Computed values

CoSn2 in I4/mcm, no. 140, Nb-on-Sn substitution, 1 in 16 / TM (remark: doubtful: it includes the strain energy of another functional's geometry) / substitution energy: 0.46 eV
CaRuFeSi2 in I-4m2, no. 119, Co-on-Fe substitution, 1 in 5 / DFT-PBEsol / substitution energy: -0.48 eV
Ti2RuZn in P4/mmm, no. 123, Ni-on-Zn substitution, 1 in 8 / DFT (LDA) (remark: doubtful: it includes the strain energy of another functional's geometry) / substitution energy: -0.02 eV
CaLa5 in P4/mmm, no. 123, Hf-on-Ca substitution, 1 in 4 / r2SCAN+SOC / substitution energy: 1.07 eV
Be2SnSiAs4 in I-4, no. 82, Cu-on-Be substitution (site 2 of 2), 1 in 10 / hybrid DFT (HSE06) (remark: doubtful: it includes the strain energy of another functional's geometry) / substitution energy: 1.34 eV
La10Ge3As3 in P-62m, no. 189, Si-on-Ge substitution, 1 in 6 / DFT-PBEsol / substitution energy: 0.38 eV
β-GaSe in P63/mmc, no. 194, Ru-on-Ga substitution, 1 in 16 / PET-OMat-S+D3(BJ) (machine-learned potential) / substitution energy: 2.68 eV
Cs2PdI2Cl4 in I4/mmm, Sr substituting for Cs, 1 in 8 / DFT (r2SCAN) / substitution energy: -1.59 eV
hcp Ru, substitutional Ta atom, 1 in 36 / BEEF-vdW (remark: doubtful: it includes the strain energy of another functional's geometry) / substitution energy: -0.68 eV
MoAl5 in P6322, no. 182, Au-on-Mo substitution, 1 in 8 / hybrid DFT (HSE06) / substitution energy: 1.90 eV
MgCdZn2Se4 in I-42m, no. 121, Ag-on-Mg substitution, 1 in 5 / MACE-MPA-0+D3(BJ) (machine-learned potential) / substitution energy: 2.52 eV
La3Pd4Ge4 in C2/m, no. 12, Si-on-Ge substitution (5-fold site), 1 in 12 / PET-OMat-S (machine-learned potential) / substitution energy: -0.22 eV
Al3B3P4As2 in Cm, no. 8, In-on-B substitution (next to 1 As and 3 P), 1 in 6 / DFT-PBEsol / substitution energy: -0.43 eV
NbIr in P4/mmm, no. 123, Na-on-Nb substitution, 1 in 16 / MACE-MPA-0 (machine-learned potential) / substitution energy: 2.66 eV
tetragonal scheelite BiVO4 in I41/a, As substituting for Bi, 1 in 4 / r2SCAN+SOC / substitution energy: 0.82 eV
La5Cu2Bi in I4/mcm, no. 140, Ca-on-La substitution (12-fold site), 1 in 20 / hybrid DFT (HSE06) (remark: doubtful: the cells may differ in a second way, such as a distortion that only some of them made, so their differences needn't come from the stated change) / substitution energy: 0.07 eV
PbCO2Cl in C2/m, B substituting for C, 1 in 8 / DFT-PBEsol / substitution energy: -0.47 eV
PtBiSe in P213, no. 198, Pb-on-Bi substitution, 1 in 8 / vdW-DF-cx (remark: doubtful: it includes the strain energy of another functional's geometry) / substitution energy: -0.07 eV
Sc2Ru3Ni in R-3m, no. 166, Hf-on-Sc substitution, 1 in 8 / MACE-MPA-0 (machine-learned potential) / substitution energy: -0.08 eV
MgPbSSe in P-6m2, no. 187, Te-on-S substitution (next to 6 Mg), 1 in 8 / PET-OMat-S (machine-learned potential) / substitution energy: 0.93 eV
MoSSe, P substituting for S in a sheet, 1 in 12 / DFT (r2SCAN) / substitution energy: 1.89 eV
BaPt2Zn2 in I4/mmm, La substituting for Ba, 1 in 5 / DFT-PBEsol / substitution energy: -0.79 eV
Zr3CuAl3Si2 in P31m, no. 157, In-on-Al substitution, 1 in 9 / DFT-PBEsol / substitution energy: 0.94 eV
SrZnC2N4 in P21/m, O substituting for N (site 2 of 3), 1 in 16 / DFT (r2SCAN) / substitution energy: -0.75 eV
Ti3Ni4As4 in I-42m, no. 121, Ge-on-As substitution (site 2 of 2), 1 in 12 / DFT-PBEsol / substitution energy: 0.91 eV
A-type Y2O3, W-on-Y substitution, 1 in 18 / DFT (r2SCAN) / substitution energy: 7.25 eV
pilsenite (Bi4Te3) in R-3m, Sr substituting for Bi (6-fold site), 1 in 16 / SOGGA / substitution energy: -2.29 eV
WTi2SiC4 in P3m1, Ta substituting for W, 1 in 4 / MACE-MPA-0 (machine-learned potential) / substitution energy: -1.03 eV
Sn2Ge2Si3 in Cm, Ga substituting for Si (site 4 of 6), 1 in 18 / DFT (r2SCAN) / substitution energy: -0.09 eV
SrLa2Ag2Al7 in C2/m, no. 12, In-on-Ag substitution, 1 in 6 / DFT (r2SCAN) / substitution energy: 0.20 eV
SrNi2Al9 in P6/mmm, no. 191, Cu-on-Ni substitution, 1 in 12 / SevenNet-l3i5 (machine-learned potential) / substitution energy: 1.31 eV
NaTlS3 in Cm, no. 8, P-on-S substitution (next to 2 S), 1 in 18 / hybrid DFT (HSE06) (remark: doubtful: it includes the strain energy of another functional's geometry) / substitution energy: -0.01 eV